First-principles data

Compound & Space group & Method & Work function φ [eV] \\
\hline
Ir3Cu3S8(0001) & R-3m & r2SCAN & 5.23 \\
GaFe3Ge2(0001) & P6/mmm & r2SCAN & 5.09 \\
PtScP(0001) & P-6m2 & r2SCAN & 2.14 \\
PtGd2(001) & Pnma & r2SCAN & 2.93 \\
BiSr2(112) & I4/mmm & r2SCAN & 2.80 \\
IrFe4(100) & I4/m & r2SCAN & 4.23 \\
B1 YSb(100) & - & r²SCAN+rVV10 & 4.13 \\
Y3SiN2(21-30) & P6_3/mmc & PBEsol & 2.43 \\